DFT results

At the MACE-MPA-0 (machine-learned potential) level, α-quartz SiO$_{2}$ shows an energy relative to the C2/c structure of 6.62 meV/atom.